DFT results

Formula	Case	Functional	Remark	ΔE_vac (adsorbate-covered minus adsorbate-free surface) [eV]
amorphous SiO2 with 4.1 OH per nm²	intact adsorbed HNMe2, coverage 0.69 per nm²	r2SCAN on r2SCAN+rVV10 geometries	one small patch, and a learned potential made the glass; the surface is metastable, as it has a lower form; at best metastable, as a reacted form is lower	-0.40
hydroxylated monoclinic HfO2(-111), with 2.3 terminal OH and 2.3 bridging OH per nm²	reacted Sn(NMe2)4 (turned into C8H25N4Sn (with H from the slab, on Hf and O)), coverage 0.76 per nm²	r2SCAN on r2SCAN+rVV10 geometries	other products may be lower	-0.99
a-Al2O3 (7.2 OH/nm²)	intact adsorbed MeSO3H, surface coverage 0.90 nm⁻²	r2SCAN on r2SCAN+rVV10 geometries	one small patch, and a learned potential made the glass; the surface is metastable, as it has a lower form; at best metastable, as a reacted form is lower	0.01